## interstitial C near the interface of SiO2 on the polar faces of 4H-SiC (model 3), 5.0 Å into the amorphous SiO2 from interface 2, the C face, (000-1), of 4H-SiC against SiO2, bonded to 1 O + 1 Si at charge +2, bonded to 1 O + 2 Si at charge -2
DFT (r2SCAN) results
remark: one site in one model; one charge is only metastable; includes a wider rearrangement of the stack; the defect moves or rebonds away from this site; the same calculation in HSE06 missed its lab check
(-1/-2) charge transition level above the VBM of 4H-SiC: 3.98 eV